{"compound": "Hf2ZrIrAu2Al3", "space_group": "Amm2", "system": "neutral Zr vacancy, 36-atom cell, from the pure elements", "method": "rev-vdW-DF2", "remark": "doubtful: it includes the strain energy of another functional's geometry", "E_f [eV]": 3.50}
{"compound": "tetragonal Pt8Cu", "space_group": "#139", "system": "Ni on the Pt site (next to 2 Cu and 10 Pt), 12.5% Ni doping", "method": "r²SCAN", "electronic density of states near the Fermi level (within about 0.4 eV) [states/eV per atom]": 1.085, "spin polarisation near the Fermi level [%]": -19.53, "maximum site-projected spin moment [Bohr magnetons]": 1.079}
{"compound": "monoclinic Pt3Ni2CuAl6", "space_group": "#10", "system": "Fe on the Ni site, substituted fraction x = 1/4", "method": "HSE", "remark": "doubtful", "energy of substitution [eV]": 0.96}
{"compound": "rhombohedral ordered Cd0.4Zn0.6Se(11-20) surface", "space_group": "#160", "system": "slab thickness = 6.1 Å", "method": "HSE", "calculated lowest direct bandgap [eV]": 2.614}